Relaxed structures from a DFT study of these cases:
- an O vacancy with added F near the interface of amorphous HfO2 on amorphous Al2O3
- an O vacancy near the interface of amorphous HfO2 on amorphous Al2O3

They can include metastable forms and reference structures, such as a clean host or a free molecule. Learned potentials proposed many of the starting structures, and made any amorphous part.

A periodic cell (Al52FHf40O157, net moment 1 μB), relaxed in r2SCAN:
250
Lattice="11 0 0 0 11 0 0 0 23.3476" pbc="T T T"
Al 3.326 7.159 0.005
O 0.765 4.522 0.14
Hf 0.057 6.556 0.245
Hf 1.199 9.502 0.331
O 2.421 0.171 0.514
Hf 4.691 2.314 0.455
O 9.681 3.083 0.497
O 3.767 5.441 0.511
O 7.146 7.268 0.637
Hf 8.168 1.863 0.836
Hf 4.524 9.995 0.948
Hf 8.077 8.955 1.099
O 1.756 7.604 1.152
O 10.053 8.22 1.152
O 4.437 7.808 1.319
O 8.6 10.998 1.492
O 7.484 4.947 1.564
O 0.992 1.929 1.665
O 6.315 9.833 1.796
Hf 5.352 5.806 1.854
O 4.393 1.145 2.005
O 5.055 3.752 1.99
O 10.191 5.632 2.007
Hf 0.072 3.755 2.136
O 0.865 9.85 2.344
O 7.041 1.754 2.636
O 3.419 9.912 2.599
Hf 2.329 0.695 2.737
O 1.647 4.386 3.026
Hf 2.891 7.965 3.033
Hf 10.656 8.313 3.15
O 8.428 9.019 3.179
Hf 8.426 5.226 3.303
O 3.899 6.245 3.319
Hf 7.365 10.879 3.388
O 9.527 3.434 3.49
O 6.607 6.426 3.474
Hf 5.272 2.595 3.684
O 1.17 7.152 3.677
O 3.462 1.78 4.131
O 9.38 6.918 4.172
O 1.221 0.835 4.426
O 7.082 3.953 4.35
O 8.936 0.549 4.513
Hf 2.575 5.127 4.608
O 4.482 4.173 4.654
Hf 7.416 7.889 4.726
O 6.332 9.716 4.724
O 3.154 8.575 4.889
O 10.73 9.132 4.966
Hf 8.359 2.504 5.059
O 6.438 1.521 5.173
Hf 10.737 0.07 5.475
O 1.878 3.461 5.548
Hf 5.658 5.508 5.697
O 7.676 6.038 5.829
O 5.686 7.546 5.815
O 1.212 5.97 6.018
Hf 4.585 9.243 5.987
O 4.175 0.248 6.085
Hf 2.593 1.577 6.067
O 9.938 4.961 6.077
Hf 10.428 7.099 6.069
O 10.267 2.063 6.214
O 8.555 8.543 6.218
O 3.721 5.892 6.385
O 1.385 10.972 6.801
O 8.004 3.07 6.945
Hf 0.537 4.011 6.963
O 4.338 2.765 7.119
Hf 5.582 1.198 7.27
O 0.808 8.157 7.28
O 9.836 10.586 7.41
Hf 8.351 5.026 7.509
O 6.179 4.951 7.578
Hf 2.423 6.854 7.632
Hf 7.854 9.751 7.581
O 7.622 0.748 7.712
O 5.818 9.984 7.669
O 1.635 2.359 7.812
O 9.572 6.794 7.849
O 3.583 8.609 7.76
Hf 9.371 1.721 8.105
Hf 0.6 9.885 8.332
O 9.992 3.741 8.412
O 1.416 5.183 8.351
O 3.928 0.619 8.663
Hf 4.794 4.033 8.79
O 5.925 2.33 9.2
O 3.829 5.891 9.181
O 0.03 0.795 9.337
O 8.175 8.947 9.3
Hf 4.255 9.706 9.343
Hf 2.269 1.578 9.57
O 8.348 5.423 9.566
F 5.681 7.982 9.572
O 2.128 10.211 9.715
O 3.092 3.459 9.819
O 1.804 7.243 9.833
Hf 9.407 7.25 9.838
O 10.834 8.764 9.904
O 8.878 2.119 10.016
Hf 1.97 5.247 10.283
O 5.951 10.504 10.438
O 0.651 3.736 10.543
Hf 9.532 3.989 10.553
O 5.524 4.641 10.67
Hf 5.784 1.458 10.943
Hf 4.739 6.698 10.877
O 10.545 5.998 11.004
O 3.694 8.598 11.024
Hf 10.213 0.781 11.241
O 3.825 1.265 11.159
Hf 1.519 8.764 11.221
Hf 7.698 9.752 11.174
O 1.34 1.421 11.505
O 8.493 7.875 11.543
O 7.826 0.721 11.875
O 3.186 5.947 11.95
O 8.22 4.336 12.095
O 0.005 10.102 12.125
O 10.173 2.6 12.186
Al 0.88 3.11 12.196
Al 6.46 4.56 12.191
O 6.264 6.498 12.175
Al 2.806 1.183 12.646
O 6.012 2.639 12.606
Al 10.789 6.243 12.758
O 1.145 7.431 12.81
Al 7.582 7.365 13.032
O 0.7 4.739 13.05
O 7.115 9.206 13.063
O 2.179 10.505 13.225
O 2.283 2.866 13.309
Al 8.244 1.434 13.448
O 4.332 0.674 13.586
O 9.147 6.301 13.562
Al 2.788 6.666 13.595
O 9.787 0.646 13.761
Al 0.384 10.664 13.871
Al 8.417 4.606 14.033
O 6.651 4.666 13.999
O 3.59 8.257 13.97
Al 5.549 1.79 14.126
Al 3.635 10.075 14.247
O 8.691 2.87 14.368
O 4.409 5.93 14.448
O 6.945 0.707 14.469
Al 1.565 4.113 14.627
Al 6.882 9.909 14.667
O 6.82 7.348 14.774
O 0.88 1.225 14.879
Al 10.291 2.154 14.953
O 1.984 5.87 15.032
Al 4.96 7.603 14.988
Al 5.402 4.707 15.196
O 10.884 9.666 15.244
O 10.882 3.859 15.335
O 5.239 9.568 15.26
O 5.179 2.897 15.455
O 8.233 9.312 15.653
O 8.482 5.231 15.84
O 3.146 10.89 15.758
Al 8.219 7.43 15.945
Al 2.224 1.391 16.014
O 2.424 3.234 15.956
O 9.984 7.146 16.226
O 9.713 1.279 16.375
Al 10.27 5.227 16.438
Al 9.39 10.482 16.383
Al 0.09 8.488 16.528
O 4.345 7.399 16.646
Al 2.308 6.297 16.775
O 5.892 4.979 16.92
Al 4.377 10.358 17.004
Al 5.54 2.427 17.186
O 1.663 7.955 17.151
O 0.76 5.551 17.332
O 5.365 0.751 17.404
O 7.276 2.904 17.377
Al 7.67 4.716 17.353
O 7.382 7.243 17.516
O 8.059 0.046 17.634
Al 8.555 1.721 17.597
O 2.528 1.591 17.724
O 10.381 9.727 17.66
Al 2.572 3.429 17.752
Al 5.627 7.661 17.81
O 3.23 5.213 17.857
O 9.644 4.424 17.966
O 5.542 9.376 18.018
O 2.978 10.112 18.181
O 4.432 3.207 18.416
Al 4.926 5.025 18.467
Al 2.147 8.696 18.686
Al 6.867 10.334 18.685
O 1.213 3.576 18.93
Al 0.205 5.069 19.011
O 7.662 5.188 19.089
Al 2.71 0.548 19.233
O 9.161 2.115 19.171
O 5.331 6.63 19.18
Al 8.027 7.05 19.288
Al 10.718 10.413 19.261
O 0.88 0.679 19.528
O 9.741 6.976 19.526
O 7.647 8.941 19.517
Al 8.857 3.905 19.616
O 0.726 9.037 19.698
O 1.145 6.301 19.937
O 3.094 7.953 19.937
O 6.724 0.489 20.108
Al 1.026 2.344 20.188
O 2.778 2.022 20.279
O 5.385 4.476 20.266
Al 4.006 3.243 20.377
O 9.479 10.834 20.416
O 10.324 4.28 20.549
Al 0.04 7.6 20.465
O 3.805 10.678 20.526
Al 8.289 1.331 20.557
Al 2.713 6.34 20.769
O 7.885 3.107 20.907
Al 5.748 6.132 20.984
O 7.276 7.04 21.008
O 3.001 4.558 21.1
Al 3.999 8.926 21.142
Al 7.259 8.779 21.222
Al 5.297 0.359 21.261
O 5.093 2.285 21.416
O 5.672 9.418 21.574
Al 6.405 3.526 21.665
O 4.339 6.99 21.715
O 0.49 2.428 21.895
O 0.1 8.118 22.181
Al 9.545 10.668 22.162
O 8.468 1.042 22.334
Al 10.389 3.887 22.347
O 6.404 5.139 22.414
O 1.951 6.36 22.411
O 8.405 9.34 22.451
O 9.453 5.558 22.716
O 3.13 8.978 22.773
Al 2.513 4.574 22.878
O 0.087 10.979 22.901
O 5.17 0.436 23.037
O 2.829 2.811 23.215
Al 1.35 1.556 23.269
O 6.622 2.755 23.32
Al 7.792 5.75 23.334

A periodic cell (Al52FHf40O157, charge -1), relaxed in r2SCAN:
250
Lattice="11 0 0 0 11 0 0 0 23.3476" pbc="T T T"
Al 7.762 5.751 0.017
Al 3.3 7.202 0.06
O 0.759 4.546 0.159
Hf 0.036 6.581 0.28
Hf 4.718 2.319 0.443
Hf 1.19 9.542 0.363
O 2.414 0.197 0.536
O 9.678 3.089 0.514
O 3.76 5.501 0.554
O 7.068 7.272 0.648
Hf 8.172 1.841 0.811
Hf 4.492 10.032 1.023
Hf 8.026 8.969 1.13
O 1.72 7.643 1.202
O 9.989 8.214 1.177
O 4.407 7.872 1.375
O 8.591 10.974 1.447
O 7.467 4.998 1.621
O 1.005 1.978 1.686
O 5.057 3.797 1.946
Hf 5.349 5.88 1.903
O 6.282 9.86 1.874
O 4.375 1.177 2.008
O 10.178 5.645 2.034
Hf 0.058 3.788 2.175
O 0.805 9.911 2.344
O 6.993 1.752 2.525
O 3.37 9.963 2.681
Hf 2.344 0.781 2.797
O 1.624 4.441 3.079
Hf 2.868 8.026 3.159
Hf 10.611 8.411 3.167
O 8.415 9.054 3.211
O 3.863 6.297 3.341
Hf 8.418 5.259 3.37
Hf 7.35 10.932 3.445
O 9.538 3.46 3.536
Hf 5.286 2.66 3.632
O 6.596 6.477 3.553
O 1.123 7.264 3.767
O 3.497 1.86 4.165
O 9.393 6.961 4.208
O 9.022 0.62 4.395
O 7.112 3.955 4.383
O 1.26 0.883 4.462
O 4.534 4.253 4.63
Hf 2.615 5.114 4.652
Hf 7.466 7.951 4.831
O 6.428 9.765 4.867
O 6.479 1.516 4.979
O 3.24 8.54 5.033
O 10.724 9.191 5.001
Hf 8.422 2.504 5.118
Hf 10.762 0.137 5.489
O 1.916 3.473 5.596
Hf 5.698 5.54 5.749
O 7.717 6.046 5.849
O 5.76 7.582 5.949
O 4.248 0.211 5.988
O 9.987 4.948 6.047
Hf 10.535 7.118 6.044
O 1.285 5.981 6.066
Hf 2.7 1.61 6.213
Hf 4.612 9.228 6.23
O 10.25 2.062 6.28
O 8.616 8.538 6.34
O 3.78 5.92 6.451
O 1.431 0.013 6.812
O 7.801 0.778 7.046
Hf 5.737 1.179 6.995
O 4.421 2.778 6.988
O 8.014 3.149 6.981
Hf 0.593 4.085 7.015
O 0.951 8.181 7.285
O 9.958 10.57 7.409
Hf 8.411 5.064 7.506
O 6.22 4.949 7.619
Hf 2.558 6.946 7.7
Hf 7.975 9.833 7.687
O 1.615 2.472 7.825
O 9.781 6.723 7.85
O 5.897 10.219 7.835
O 3.703 8.665 7.998
Hf 9.291 1.696 8.137
Hf 0.678 9.89 8.298
O 3.577 0.758 8.419
O 1.523 5.287 8.428
O 10.052 3.728 8.452
Hf 4.946 3.836 8.774
O 5.986 2.051 8.862
O 7.968 8.518 9.164
O 10.965 0.99 9.348
O 4.133 5.813 9.358
O 8.367 5.455 9.549
O 8.517 10.924 9.544
Hf 2.113 1.653 9.603
Hf 4.277 10.379 9.703
O 3.212 3.439 9.81
Hf 9.418 7.255 9.807
O 1.972 10.338 9.801
O 10.916 8.691 9.877
O 8.489 2.423 9.961
O 2.22 7.268 9.985
F 5.743 8.62 10.12
Hf 2.17 5.155 10.302
O 0.799 3.705 10.549
Hf 9.628 4.089 10.519
Hf 6.703 1.776 10.72
O 5.866 3.796 10.687
Hf 4.397 7.143 10.848
Hf 7.479 9.696 10.899
O 3.701 0.946 10.984
O 10.565 5.984 11.006
Hf 10.142 0.714 11.206
O 3.599 8.981 11.228
Hf 1.476 8.888 11.314
O 8.509 7.932 11.525
O 1.253 1.375 11.59
O 8.125 0.483 11.863
O 6.144 6.505 11.885
O 10.11 2.593 11.983
Al 6.545 4.737 12.003
O 3.248 5.953 12.018
O 8.29 4.457 12.059
O 10.896 10.088 12.123
Al 0.838 3.065 12.215
Al 2.809 1.102 12.556
O 6.518 2.194 12.735
Al 10.751 6.237 12.765
O 1.123 7.408 12.82
Al 7.476 7.398 12.89
O 6.894 9.177 12.89
O 0.604 4.684 13.085
O 2.097 10.424 13.193
O 2.29 2.859 13.267
Al 8.142 1.413 13.45
O 4.246 0.639 13.586
O 9.094 6.346 13.566
Al 2.742 6.628 13.632
O 9.803 0.734 13.754
O 6.585 4.66 13.819
Al 0.332 10.697 13.881
Al 8.374 4.604 13.962
O 3.538 8.208 13.977
Al 5.601 1.582 14.115
Al 3.579 10.028 14.227
O 8.698 2.885 14.336
O 4.37 5.893 14.474
O 6.993 0.526 14.559
Al 1.551 4.059 14.633
Al 6.845 9.745 14.579
O 6.76 7.349 14.662
O 0.876 1.226 14.889
Al 10.255 2.135 14.971
O 1.938 5.826 15.049
Al 4.909 7.566 14.992
Al 5.389 4.63 15.097
O 5.194 9.513 15.243
O 10.843 9.654 15.225
O 5.229 2.822 15.355
O 10.889 3.811 15.391
O 8.227 9.206 15.572
O 8.427 5.23 15.789
Al 8.214 7.324 15.836
O 3.086 10.819 15.75
Al 2.227 1.359 16.007
O 2.457 3.206 15.951
O 9.985 7.096 16.199
Al 9.321 10.425 16.341
O 9.668 1.224 16.361
Al 10.258 5.199 16.432
Al 0.058 8.467 16.509
O 4.321 7.378 16.656
Al 2.268 6.268 16.789
O 5.855 4.908 16.854
Al 4.352 10.32 16.979
Al 5.51 2.418 17.127
O 1.635 7.938 17.143
O 5.288 0.75 17.332
Al 7.638 4.681 17.314
O 7.253 2.866 17.351
O 0.726 5.538 17.362
O 7.366 7.199 17.448
Al 8.509 1.664 17.574
O 10.334 9.7 17.639
O 8.005 10.988 17.598
O 2.479 1.566 17.725
Al 2.548 3.403 17.759
Al 5.625 7.645 17.79
O 9.595 4.393 17.933
O 3.198 5.195 17.869
O 5.527 9.361 18.01
O 2.963 10.09 18.188
O 4.414 3.188 18.39
Al 4.907 5.003 18.432
Al 2.125 8.675 18.683
Al 6.863 10.277 18.691
O 1.179 3.566 18.94
Al 0.166 5.069 19.035
O 9.143 2.064 19.139
O 7.621 5.153 19.052
Al 2.691 0.53 19.235
O 5.326 6.607 19.154
Al 10.693 10.391 19.241
Al 8.012 7.003 19.251
O 0.859 0.654 19.549
O 9.733 6.905 19.507
O 7.653 8.889 19.495
Al 8.823 3.862 19.58
O 0.686 9.003 19.676
O 1.122 6.275 19.981
O 3.065 7.945 19.95
O 6.704 0.457 20.085
Al 1.005 2.329 20.197
O 2.76 2.021 20.268
O 5.353 4.466 20.257
Al 3.98 3.244 20.392
O 9.452 10.786 20.405
Al 8.27 1.296 20.533
O 10.269 4.25 20.549
Al 0.006 7.578 20.473
O 3.776 10.673 20.54
O 7.834 3.064 20.843
Al 2.695 6.344 20.805
Al 5.727 6.122 20.979
O 7.266 7.01 20.981
O 2.99 4.565 21.139
Al 7.254 8.744 21.209
Al 3.982 8.916 21.156
Al 5.285 0.332 21.262
O 5.072 2.271 21.42
O 5.669 9.407 21.519
Al 6.393 3.519 21.641
O 4.331 7 21.724
O 0.5 2.446 21.914
O 0.053 8.114 22.184
Al 9.526 10.634 22.161
O 8.467 1.029 22.303
Al 10.382 3.901 22.367
O 6.406 5.128 22.397
O 1.945 6.393 22.448
O 8.366 9.319 22.46
O 9.431 5.564 22.744
O 3.126 8.997 22.799
Al 2.517 4.608 22.923
O 0.068 10.977 22.893
O 5.174 0.411 23.047
O 2.849 2.841 23.24
Al 1.367 1.597 23.297
O 6.64 2.76 23.285

A periodic cell (Al52FHf40O157, charge +1), relaxed in r2SCAN:
250
Lattice="11 0 0 0 11 0 0 0 23.3476" pbc="T T T"
Al 7.772 5.738 0.013
O 0.74 4.518 0.149
Al 3.312 7.165 0.062
Hf 0.046 6.557 0.248
Hf 1.172 9.497 0.349
Hf 4.674 2.268 0.432
O 9.659 3.086 0.512
O 2.407 0.157 0.569
O 3.757 5.451 0.553
O 7.089 7.25 0.664
Hf 8.154 1.844 0.81
Hf 4.481 9.996 1.031
O 10.026 8.229 1.133
Hf 8.047 8.948 1.063
O 1.703 7.614 1.257
O 4.398 7.821 1.394
O 8.573 10.973 1.465
O 7.48 4.971 1.614
O 0.956 1.921 1.685
Hf 5.38 5.801 1.845
O 6.3 9.822 1.803
O 4.403 1.101 2.017
O 5.056 3.726 1.954
O 10.198 5.649 2.041
Hf 0.041 3.751 2.116
O 0.819 9.906 2.353
O 7.067 1.745 2.621
Hf 2.312 0.694 2.763
O 3.401 9.89 2.759
O 1.672 4.367 2.97
Hf 10.648 8.35 3.111
Hf 2.9 7.946 3.178
O 8.446 9.017 3.165
Hf 8.457 5.269 3.363
O 3.914 6.229 3.353
Hf 7.367 10.861 3.369
O 9.533 3.458 3.511
O 6.593 6.432 3.529
Hf 5.293 2.558 3.63
O 1.143 7.203 3.808
O 3.466 1.798 4.131
O 9.451 6.98 4.19
O 7.08 3.933 4.335
O 8.988 0.513 4.433
O 1.278 0.774 4.474
Hf 2.647 4.967 4.519
O 4.54 4.163 4.573
O 6.304 9.679 4.678
Hf 7.534 7.94 4.794
Hf 8.395 2.452 5.002
O 10.77 9.11 4.994
O 6.458 1.488 5.112
O 3.27 8.277 5.158
Hf 10.741 0.055 5.473
O 1.839 3.425 5.536
Hf 5.839 5.492 5.505
O 7.862 5.969 5.653
O 5.808 7.488 5.906
O 10.203 5.043 6.047
O 1.516 5.96 6.032
Hf 10.732 7.121 5.995
O 4.183 0.182 6.102
Hf 2.64 1.577 6.085
O 10.295 2.006 6.14
Hf 4.737 9.233 6.055
O 8.508 8.681 6.301
O 3.989 5.519 6.639
O 8.171 3.168 6.846
O 4.326 2.747 6.884
O 1.455 10.987 6.87
Hf 0.724 4.138 7.072
Hf 5.666 1.195 7.184
O 1.074 8.147 7.291
O 7.736 0.783 7.421
O 6.419 5.009 7.446
Hf 8.554 5.095 7.416
O 9.953 10.542 7.392
Hf 2.761 6.889 7.47
O 1.691 2.466 7.846
O 9.827 6.847 7.799
Hf 7.992 9.802 7.826
O 5.911 10.078 7.769
O 3.772 8.632 7.909
Hf 9.421 1.765 8
Hf 4.85 4.189 8.311
Hf 0.685 9.849 8.312
O 10.132 3.773 8.374
O 1.559 5.466 8.513
O 3.95 0.793 8.739
O 5.98 2.514 8.765
F 7.72 7.966 8.774
O 0.039 0.829 9.249
O 3.9 6.052 9.23
O 8.434 5.402 9.484
Hf 4.292 9.888 9.486
Hf 2.095 1.512 9.614
O 3.36 3.36 9.725
O 8.718 10.193 9.743
O 2.105 10.34 9.739
Hf 9.433 7.218 9.832
O 8.841 2.16 9.909
O 0.149 8.511 9.978
Hf 2.275 4.919 10.297
O 5.744 8.575 10.302
O 5.807 0.107 10.524
O 0.795 3.604 10.545
Hf 9.494 3.982 10.532
Hf 5.199 2.089 10.595
O 5.548 4.336 10.56
Hf 4.74 6.928 10.88
O 3.316 8.496 10.916
O 10.489 5.922 10.982
Hf 10.023 0.713 11.057
O 3.488 1.307 11.208
Hf 7.271 9.807 11.157
O 8.381 7.946 11.398
Hf 1.39 9.012 11.546
O 1.12 1.294 11.575
O 3.139 5.933 11.881
O 8.191 0.46 12.011
O 8.2 4.297 12.05
Al 6.423 4.482 12.117
O 6.232 6.383 12.101
O 10.048 2.446 12.164
Al 0.728 3.01 12.242
O 10.754 10.162 12.232
O 5.86 2.585 12.476
Al 2.599 1.151 12.722
Al 10.722 6.197 12.725
O 1.079 7.404 12.76
Al 7.534 7.338 12.941
O 6.921 9.13 13.042
O 0.537 4.663 13.058
O 2.048 10.361 13.178
O 2.187 2.877 13.277
Al 8.266 1.3 13.546
O 9.069 6.3 13.491
O 4.106 0.665 13.636
Al 2.775 6.601 13.573
O 6.61 4.574 13.938
O 3.573 8.207 13.877
Al 5.429 1.745 14
Al 8.371 4.562 14.018
Al 0.218 10.646 13.954
Al 3.554 10.018 14.264
O 9.549 0.427 14.397
O 6.801 0.661 14.363
O 8.698 2.813 14.366
O 4.37 5.881 14.387
Al 1.487 4.088 14.631
Al 6.799 9.871 14.648
O 6.767 7.291 14.731
O 0.835 1.217 14.782
O 1.936 5.841 14.998
Al 4.928 7.557 14.952
Al 10.241 2.167 15.141
Al 5.366 4.649 15.145
O 5.151 9.534 15.241
O 10.967 9.509 15.219
O 5.132 2.844 15.388
O 10.841 3.859 15.387
O 8.182 9.286 15.602
O 8.439 5.17 15.807
O 3.005 10.787 15.772
O 2.356 3.177 15.936
Al 8.152 7.447 15.919
Al 2.155 1.339 16.013
O 9.901 7.113 16.249
Al 9.376 10.563 16.217
Al 10.208 5.228 16.462
O 4.279 7.354 16.6
Al 0.02 8.446 16.578
O 9.906 1.375 16.654
Al 2.265 6.28 16.767
O 5.834 4.936 16.876
Al 4.294 10.325 17.007
Al 5.501 2.394 17.136
O 1.615 7.926 17.18
Al 7.611 4.692 17.328
O 0.713 5.549 17.336
O 5.289 0.721 17.376
O 7.237 2.881 17.354
O 7.977 0.088 17.495
O 7.306 7.208 17.481
Al 8.541 1.733 17.643
O 10.293 9.763 17.587
O 2.475 1.554 17.718
Al 2.527 3.392 17.741
O 3.183 5.168 17.819
Al 5.552 7.629 17.784
O 9.594 4.425 17.984
O 5.491 9.347 17.98
O 2.935 10.087 18.215
O 4.402 3.176 18.402
Al 4.877 4.987 18.44
Al 6.823 10.349 18.597
Al 2.09 8.677 18.708
O 1.174 3.563 18.931
Al 0.167 5.057 19.017
O 7.589 5.175 19.067
O 9.099 2.127 19.221
O 5.238 6.602 19.156
Al 7.979 7.045 19.244
Al 10.649 10.424 19.195
Al 2.658 0.53 19.251
O 7.622 8.957 19.444
O 0.833 0.663 19.541
O 9.689 6.954 19.52
Al 8.799 3.917 19.634
O 0.629 9.025 19.65
O 1.096 6.281 19.978
O 3.015 7.957 19.99
O 6.675 0.486 20.071
Al 0.977 2.331 20.19
O 2.735 2.019 20.277
O 5.338 4.462 20.28
Al 3.961 3.236 20.391
O 9.427 10.825 20.385
Al 10.983 7.595 20.458
Al 8.227 1.329 20.566
O 10.28 4.275 20.56
O 3.737 10.671 20.563
Al 2.665 6.341 20.813
O 7.841 3.117 20.941
Al 5.702 6.133 20.973
O 7.218 7.055 20.953
O 2.965 4.557 21.14
Al 7.235 8.797 21.15
Al 3.958 8.92 21.171
Al 5.261 0.324 21.253
O 5.044 2.274 21.45
O 5.647 9.415 21.519
Al 6.357 3.536 21.674
O 4.308 6.994 21.741
O 0.465 2.424 21.91
Al 9.536 10.646 22.123
O 0.093 8.115 22.18
O 8.45 1.016 22.325
Al 10.366 3.883 22.345
O 6.381 5.152 22.427
O 8.378 9.318 22.416
O 1.935 6.371 22.475
O 9.431 5.563 22.743
O 3.111 8.971 22.832
Al 2.502 4.569 22.919
O 0.075 10.969 22.889
O 5.136 0.379 23.044
O 2.804 2.8 23.25
Al 1.323 1.546 23.284
O 6.6 2.743 23.323
